Simulation summary

Na4GaGe [P4/nmm, tetragonal] by DFT (r2SCAN) -> net magnetic moment 0.00 μB per atom